Simulation summary

Crystal  Case  Method  Remark  Core-level Zr 3d5/2 binding energy (from the vacuum level of the adsorbate-free surface, calibrated to one measured line) [eV]
monoclinic ZrO2(-111) hydroxylated to 4.5 bridged OH groups/nm²  surface Zr atom (bonded to 6 O, and to O of the adsorbate; 1.3 Å below the adsorbate-free surface's top heavy atom) beside intact adsorbed SiMe3(OEt), at a coverage of 0.75/nm²  HSE06 ΔSCF on r2SCAN+rVV10 geometries  its lab check passed, but had no case like this; its calibration, in a metal, may not carry over; a bond of the surface opens; less sure for a transition metal in a compound  186.58